* bare TiN(100) surface, N atom (bonded to 2 C and Hf, and to Ti of the surface; N-C 1.46 to 1.47 Å, N-Hf 2.20 Å, N-surface Ti 2.29 Å; one of 2 alike) of intact adsorbed Hf(NMe2)4, coverage 0.86 per nm²: PBEsol ΔSCF on r²SCAN+rVV10 geometries (remark: not checked against measurements; the hole is probably overscreened in this small cell) BE(N 1s) + Φ(adsorbate-free surface) − BE(N 1s, N bonded to 2 C and Hf in Hf(NMe2)4 gas) -1.00 eV